1. calcium iron nickel silicide (CaFeNiSi2) [I-4m2]: PBEsol+DMFT largest lasting moment of a d shell in the paramagnet 0.318 μB, largest instantaneous moment of a d shell 1.717 μB, mass enhancement of the quasiparticles 1.302
2. ScCo2Al intermetallic [Pm-3m]: PBEsol+DMFT largest lasting moment of a d shell in the paramagnet 0.163 μB, largest instantaneous moment of a d shell 1.376 μB, mass enhancement of the quasiparticles 1.483
3. Ti3VFe4 intermetallic [P4/mmm], Mn incorporated on the Fe sublattice (Mn_Fe) (8-fold site), substituted fraction x = 1/16: PBEsol+DMFT largest lasting moment of a d shell in the paramagnet 0.519 μB, largest instantaneous moment of a d shell 1.902 μB
4. strontium nickel tantalum oxide (Sr2NiTaO6) [I4/m]: PBEsol+DMFT largest lasting moment of a d shell in the paramagnet 0.907 μB, largest instantaneous moment of a d shell 1.365 μB
5. Mn2Fe3Co6Ge [Immm]: PBEsol+DMFT largest lasting moment of a d shell in the paramagnet 3.391 μB, largest instantaneous moment of a d shell 3.586 μB
6. K2VBr6, (111) film, about 12 Å thick (on the ordered crystal's own axes), with Ag for the outermost K: PBEsol+DMFT largest lasting moment of a d shell in the paramagnet 1.144 μB, largest instantaneous moment of a d shell 1.813 μB, mass enhancement of the quasiparticles 2.559
7. 3R-CuAlO2, Ti incorporated on the Cu sublattice (Ti_Cu), substituted fraction x = 1/13: PBEsol+DMFT largest lasting moment of a d shell in the paramagnet 2.204 μB, largest instantaneous moment of a d shell 2.389 μB
8. NiAg2Cu5 [R3m], Li substituting for Cu (site 2 of 5), 20% Li: PBEsol+DMFT largest lasting moment of a d shell in the paramagnet 0.302 μB, largest instantaneous moment of a d shell 0.999 μB